PtSbTe in P213; r²SCAN+rVV10; net magnetization 0.00 μB per atom
BiGa$_8$As$_7$ in No. 216; HSE06; formation energy -0.37 eV per atom